YZn2 in Imma, No. 74 | PBEsol | electron-phonon-coupling-weighted log-average phonon energy: 13.0 meV | clean-limit London penetration depth: 58 nm | coherence length ξ of the defect-free superconductor: 956 nm | product λ⟨ω²⟩ of EPC constant and mean square phonon frequency: 94 meV²
ScPd5Be2 in I4/mmm, No. 139 | PBEsol | electron-phonon-coupling-weighted log-average phonon energy: 21.7 meV | product λ⟨ω²⟩ of EPC constant and mean square phonon frequency: 169 meV²
ε-NbN in P63/mmc | PBEsol | electron-phonon-coupling-weighted log-average phonon energy: 36.2 meV | product λ⟨ω²⟩ of EPC constant and mean square phonon frequency: 339 meV²
pyrite-type osmium dioxide | PBEsol | electron-phonon-coupling-weighted log-average phonon energy: 46.6 meV | product λ⟨ω²⟩ of EPC constant and mean square phonon frequency: 1055 meV²
ReTcZn in P-3m1 | PBEsol | electron-phonon-coupling-weighted log-average phonon energy: 18.2 meV | clean-limit London penetration depth: 48 nm | coherence length ξ of the defect-free superconductor: 230 nm | spread of SC gap Δ(k) over the FS: 59 % | product λ⟨ω²⟩ of EPC constant and mean square phonon frequency: 216 meV²
Li2SrAl in Fm-3m, No. 225 | PBEsol | electron-phonon-coupling-weighted log-average phonon energy: 11.7 meV | clean-limit London penetration depth: 78 nm | coherence length ξ of the defect-free superconductor: 77 nm | spread of SC gap Δ(k) over the FS: 36 % | product λ⟨ω²⟩ of EPC constant and mean square phonon frequency: 283 meV²
Ba2Mg3Cd in R-3m, No. 166 | PBEsol | electron-phonon-coupling-weighted log-average phonon energy: 8.1 meV | clean-limit London penetration depth: 76 nm | coherence length ξ of the defect-free superconductor: 66 nm | spread of SC gap Δ(k) over the FS: 19 % | product λ⟨ω²⟩ of EPC constant and mean square phonon frequency: 102 meV²
Li3Sc3AlGe2 in P-62m | PBEsol | electron-phonon-coupling-weighted log-average phonon energy: 19.4 meV | product λ⟨ω²⟩ of EPC constant and mean square phonon frequency: 113 meV²
AgCdAl8 in P4mm | r²SCAN | electron-phonon-coupling-weighted log-average phonon energy: 21.2 meV | r2SCAN London penetration depth λ_L in the clean limit: 26 nm | ξ_0 (clean limit, r2SCAN): 2080 nm | λ_ep⟨(ħω)²⟩ with the r²SCAN functional: 309 meV²
Re2AlSi2 in I4/mmm | PBEsol | electron-phonon-coupling-weighted log-average phonon energy: 19.6 meV | clean-limit London penetration depth: 54 nm | coherence length ξ of the defect-free superconductor: 418 nm | spread of SC gap Δ(k) over the FS: 76 % | product λ⟨ω²⟩ of EPC constant and mean square phonon frequency: 296 meV²
NaSrPt2H6 in P4/mmm | PBEsol | electron-phonon-coupling-weighted log-average phonon energy: 68.3 meV | clean-limit London penetration depth: 34 nm | coherence length ξ of the defect-free superconductor: 1389 nm | spread of SC gap Δ(k) over the FS: 69 % | product λ⟨ω²⟩ of EPC constant and mean square phonon frequency: 3405 meV²
ScCuBe2 in R-3m, No. 166 | r²SCAN | electron-phonon-coupling-weighted log-average phonon energy: 27.3 meV | r2SCAN London penetration depth λ_L in the clean limit: 50 nm | ξ_0 (clean limit, r2SCAN): 480 nm | relative width of the superconducting gap distribution on the Fermi surface (r2SCAN functional): 33 % | λ_ep⟨(ħω)²⟩ with the r²SCAN functional: 550 meV²
CaBeSi in P-6m2 | PBEsol | electron-phonon-coupling-weighted log-average phonon energy: 28.6 meV | clean-limit London penetration depth: 64 nm | coherence length ξ of the defect-free superconductor: 1422 nm | product λ⟨ω²⟩ of EPC constant and mean square phonon frequency: 555 meV²
ScSe (scandium monoselenide) in P63/mmc, No. 194 | PBEsol | electron-phonon-coupling-weighted log-average phonon energy: 18.1 meV | product λ⟨ω²⟩ of EPC constant and mean square phonon frequency: 151 meV²
Ni2PtSi in I4/mcm, No. 140 | PBEsol | electron-phonon-coupling-weighted log-average phonon energy: 17.5 meV | product λ⟨ω²⟩ of EPC constant and mean square phonon frequency: 41 meV²
Ta2Nb in P-3m1, No. 164 | PBEsol | electron-phonon-coupling-weighted log-average phonon energy: 13.5 meV | clean-limit London penetration depth: 38 nm | coherence length ξ of the defect-free superconductor: 46 nm | spread of SC gap Δ(k) over the FS: 24 % | product λ⟨ω²⟩ of EPC constant and mean square phonon frequency: 227 meV²
Ti5AlC3H in R3m, No. 160 | r²SCAN | electron-phonon-coupling-weighted log-average phonon energy: 36.4 meV | r2SCAN London penetration depth λ_L in the clean limit: 72 nm | ξ_0 (clean limit, r2SCAN): 3346 nm | λ_ep⟨(ħω)²⟩ with the r²SCAN functional: 838 meV²
CuS2 in R-3m | PBEsol | electron-phonon-coupling-weighted log-average phonon energy: 14.9 meV | clean-limit London penetration depth: 45 nm | coherence length ξ of the defect-free superconductor: 987 nm | product λ⟨ω²⟩ of EPC constant and mean square phonon frequency: 175 meV²
MgPd3H in Pm-3m | PBEsol | electron-phonon-coupling-weighted log-average phonon energy: 20.5 meV | clean-limit London penetration depth: 47 nm | coherence length ξ of the defect-free superconductor: 127 nm | spread of SC gap Δ(k) over the FS: 131 % | product λ⟨ω²⟩ of EPC constant and mean square phonon frequency: 805 meV²
Sr2AgAu in Amm2 | PBEsol | electron-phonon-coupling-weighted log-average phonon energy: 8.6 meV | product λ⟨ω²⟩ of EPC constant and mean square phonon frequency: 23 meV²
LuCd2 in P6/mmm | PBEsol | electron-phonon-coupling-weighted log-average phonon energy: 8.6 meV | clean-limit London penetration depth: 39 nm | coherence length ξ of the defect-free superconductor: 3460 nm | product λ⟨ω²⟩ of EPC constant and mean square phonon frequency: 40 meV²
Zr2PI2 in P-3m1, No. 164 | PBEsol | electron-phonon-coupling-weighted log-average phonon energy: 14.0 meV | product λ⟨ω²⟩ of EPC constant and mean square phonon frequency: 92 meV²
Ti2Nb2Hg in I4/mmm, No. 139 | PBEsol | electron-phonon-coupling-weighted log-average phonon energy: 15.8 meV | clean-limit London penetration depth: 54 nm | coherence length ξ of the defect-free superconductor: 236 nm | spread of SC gap Δ(k) over the FS: 57 % | product λ⟨ω²⟩ of EPC constant and mean square phonon frequency: 204 meV² | depairing critical current density in the clean limit: 15 MA/cm²
Pd2AlSi in Fm-3m | PBEsol | electron-phonon-coupling-weighted log-average phonon energy: 11.0 meV | clean-limit London penetration depth: 39 nm | coherence length ξ of the defect-free superconductor: 217 nm | spread of SC gap Δ(k) over the FS: 43 % | product λ⟨ω²⟩ of EPC constant and mean square phonon frequency: 169 meV²
Ti2AsSe in P-6m2, No. 187 | PBEsol | electron-phonon-coupling-weighted log-average phonon energy: 18.6 meV | product λ⟨ω²⟩ of EPC constant and mean square phonon frequency: 168 meV²
BaInSn3 in I4mm, No. 107 | PBEsol | electron-phonon-coupling-weighted log-average phonon energy: 5.2 meV | clean-limit London penetration depth: 49 nm | coherence length ξ of the defect-free superconductor: 469 nm | spread of SC gap Δ(k) over the FS: 47 % | product λ⟨ω²⟩ of EPC constant and mean square phonon frequency: 47 meV²
NiRhH2 in R-3m, No. 166 | PBEsol | electron-phonon-coupling-weighted log-average phonon energy: 26.8 meV | clean-limit London penetration depth: 41 nm | coherence length ξ of the defect-free superconductor: 3927 nm | product λ⟨ω²⟩ of EPC constant and mean square phonon frequency: 690 meV²
NaPo in P63/mmc, No. 194 | PBEsol | electron-phonon-coupling-weighted log-average phonon energy: 3.9 meV | clean-limit London penetration depth: 53 nm | coherence length ξ of the defect-free superconductor: 510 nm | spread of SC gap Δ(k) over the FS: 96 % | product λ⟨ω²⟩ of EPC constant and mean square phonon frequency: 34 meV²
Li3Al2 in R-3m | PBEsol | electron-phonon-coupling-weighted log-average phonon energy: 25.2 meV | product λ⟨ω²⟩ of EPC constant and mean square phonon frequency: 245 meV²
La3Ge in Pm-3m, No. 221 | PBEsol | electron-phonon-coupling-weighted log-average phonon energy: 8.1 meV | clean-limit London penetration depth: 65 nm | coherence length ξ of the defect-free superconductor: 18 nm | spread of SC gap Δ(k) over the FS: 13 % | product λ⟨ω²⟩ of EPC constant and mean square phonon frequency: 121 meV²
Ti4Re3Al in Im-3m, No. 229 | PBEsol | electron-phonon-coupling-weighted log-average phonon energy: 22.3 meV | clean-limit London penetration depth: 52 nm | coherence length ξ of the defect-free superconductor: 119 nm | spread of SC gap Δ(k) over the FS: 71 % | product λ⟨ω²⟩ of EPC constant and mean square phonon frequency: 382 meV²
CaZnSi in P63/mmc, No. 194 | PBEsol | electron-phonon-coupling-weighted log-average phonon energy: 15.6 meV | product λ⟨ω²⟩ of EPC constant and mean square phonon frequency: 76 meV²